formula & symmetry & case & functional & mean outward shift of the defect site's first shell of neighbours [Å] & largest shift of a host atom [Å] \\
\hline
manganese silicide (Mn$_{13}$Si$_{3}$) & Pm-3m & neutral Si$_{\mathrm{Mn}}$ defect (site 2 of 4), 32-atom cell & DFT (PBEsol) & 0.012 & 0.016 \\